Simulation summary

formula; method; remark; log10 of an upper bound on the high-pressure rate constant in s⁻¹ (200 °C); log10 of an upper bound on the high-pressure rate constant in s⁻¹ (300 °C); log10 of an upper bound on the high-pressure rate constant in s⁻¹ (400 °C)
the gas-phase reaction Bi(NCO)3 → Bi(NCO)2 + NCO; a collision-limit estimate on PBE0-D3(BJ); not checked against measurements; -13.2; -7.6; -3.6